Computed values

crystal & symmetry & system & functional & remark & electron effective mass [m_e] \\
\hline
Sr2BiNbO6 & R-3 & - & HLE17 & - & 0.66 \\
La2YAlO6 & R-3 & - & PBEsol & doubtful & 2.59 \\
Zr2S3Se & Pm & - & TPSS & - & 0.58 \\
CsLiPtF6 & P312 & - & r2SCAN & doubtful & 4.99 \\
PbB2HfO6 & R-3 & - & r2SCAN & - & 0.70 \\
MgAgI3 & R-3 & - & r2SCAN+D3(BJ) & - & 0.28 \\
AgCu2AsS4 & I-42m & - & PBEsol+U & - & 0.12 \\
CdZnIn4O8 & R3m & - & PBEsol & - & 0.15 \\
YGaCO & P6_3mc & - & r2SCAN & - & 0.63 \\
SnGeSiO6 & P312 & - & r2SCAN+D3(BJ)-ATM & - & 0.29 \\
AuAlSe2 & I-42d & - & TASK & - & 0.15 \\
CaMg2Sb2 & P-3m1 & +2% biaxial strain in the (0001) plane & GLLB-SC & - & 0.32 \\
LiYPdSi & F-43m & - & PBEsol & - & 0.48 \\
BaAs2Bi & C2/m & - & r2SCAN & doubtful: the gap is so narrow that the bands may be inverted & 0.31 \\
Rb3NbO4 & Imm2 & - & AM05 & - & 0.58 \\
HfZr3S8 & Pm & - & LDA & doubtful & 0.52 \\
LaYCu2O4 & P-3m1 & 1 + 1 superlattice & r2SCAN & - & 0.87 \\
MgScIrSi & F-43m & - & LDA & - & 0.33 \\
Mg2CdZnTe4 & P3m1 & - & PBEsol+U & - & 0.12 \\
Sr4Y3Sc5O16 & Pm & - & HSE06 & - & 0.78 \\
lithium indium oxide & R-3m & - & r2SCAN & - & 0.36 \\
Li2Al2Se3Te & C2 & - & r2SCAN & - & 0.37 \\
NaLi2BiBr6 & R3 & - & TASK & - & 1.79 \\
Ag2Al2Se3S & C2 & - & LDA & - & 0.14 \\
Sr2SF2 & I4/mmm & - & r2SCAN & - & 0.76 \\
Ti2Pt2GaSb & I-42d & - & LDA & doubtful & 0.59 \\
AsGaO2S & P4mm & - & r2SCAN+D3(BJ) & - & 0.26 \\
LiCuSc2S4 & I-42m & - & r2SCAN & - & 1.34 \\
Ra3SrCa2Se3Te3 & Cm & - & PBEsol & doubtful & 0.38 \\
CsKLi2S2 & P4mm & - & HSE06 & - & 0.37 \\
Al5P4Sb & Imm2 & - & rev-vdW-DF2 & - & 0.32 \\
Cs2PuBrCl5 & Cm & - & PBEsol & doubtful & 3.06 \\